Computed values

compound, functional, remark, result
NdTe(100) [Fm3̄m] on a CaO(100) [Fm3̄m] substrate, r2SCAN+rVV10 with HSE06 band edges, this method failed a lab check: a barrier's change between two metals on one substrate; 4f levels left out, n-SBH 1.33 eV; p-SBH 3.98 eV
YAlO₃(001) (orthorhombic perovskite structure)/Nb(110) interface, r2SCAN+rVV10 with HSE06 band edges, -, n-SBH 2.75 eV
Cu(100) [Fm3̄m] on a SrO(100) [Fm3̄m] substrate, r2SCAN+rVV10 with HSE06 band edges, this method failed a lab check: a barrier's change between two metals on one substrate, n-SBH 1.62 eV; p-SBH 3.15 eV
Ti₂AlC/InGaAs₂(001) interface, r2SCAN with HSE06 band edges, this method failed a lab check: a barrier's change between two contacts on one III–V crystal; this method failed a lab check: a barrier's change between two nitrides or other such compounds on Si or Ge, n-SBH -0.392 eV; p-SBH 0.911 eV
InTaO₄(010) (wolframite structure)/Ir(001) interface, r2SCAN+rVV10 with HSE06 band edges, -, n-SBH 2.00 eV
Sr-terminated SrZrO₃(010) (orthorhombic perovskite structure)/Ir(001) interface, r2SCAN+rVV10 with HSE06 band edges, -, n-SBH 2.01 eV
"LaZn(111) [Pm3̄m] on an AlN(0001)A [P6₃mc] substrate, fit 2", r2SCAN+rVV10 with HSE06 band edges, this method failed a lab check: a barrier's change between two metals on one substrate, n-SBH 2.73 eV; p-SBH 2.91 eV
Ti₂CCl₂–1L-α-In₂Se₃ (octahedral In down) interface, r2SCAN+rVV10 with HSE06 band edges, "this method failed a lab check: a barrier's change between two contacts, against spectra", n-SBH -0.113 eV; p-SBH 1.65 eV
P63/mmc Ti(10-11) on Pnma Sb2Se3(100), r2SCAN+rVV10 with HSE06 band edges, this method failed a lab check: a barrier's change between two metals on one substrate, n-SBH 0.326 eV; p-SBH 1.02 eV
Im-3m W(110) on I41/amd ZrSiO4(110), r2SCAN+rVV10 with HSE06 band edges, this method failed a lab check: a barrier's change between two metals on one substrate, n-SBH 1.81 eV; p-SBH 4.68 eV
Fm-3m TbAs(100) on Fm-3m SrS(100), r2SCAN+rVV10 with HSE06 band edges, this method failed a lab check: a barrier's change between two metals on one substrate; 4f levels left out, n-SBH 1.01 eV; p-SBH 2.40 eV
MoSi₂(110)–1L-GeSe interface, r2SCAN+rVV10 with HSE06 band edges, "this method failed a lab check: a barrier's change between two contacts, against spectra", n-SBH 0.768 eV; p-SBH 1.10 eV